Computed values

When CsPt3Tl5 (P6/mmm) is calculated with DFT (r2SCAN), the net magnetic moment is 0.0 μB per atom.
We ran DFT (r2SCAN) on the (110) surface of B2 RuAl (Pm-3m) and found that its surface energy is 2.4 J/m².
When the (100) surface of Sm3Co2Ge4 (C2/m) is calculated with RPBE, the adsorption energy of H by RPBE is -0.73 eV, the adsorption energy of CH3 by RPBE is 0.13 eV and the adsorption energy of H less that of CH3 by RPBE is -0.85 eV.
When the (211) surface of aluminum antimonate (I41md) is calculated with r2SCAN+rVV10 (remark: may be polar), the surface energy is 2.1 J/m².
When RbBa2TaO5 (I4/mcm) is calculated with DFT (r2SCAN), the formation energy is -2.8 eV per atom.
We ran DFT (PBE) on CsBa2Sn6 (P-3m1) and found that its density is 5.33 g/cm³, its energy above competing phases is 14 meV/atom, its cohesive energy is 3.08 eV/atom and its states at Fermi level is 0.43 per eV per atom.
We ran HSE06 multiphonon and radiative capture coefficients in Shockley-Read-Hall statistics on Cd in 30 nm of Ga17In19N36 and found that its log10 of the SRH lifetime is -4.58 s.
When LiInGeO4 (Pnma) is calculated with r2SCAN+rVV10, the net magnetic moment is 0.0 μB per atom.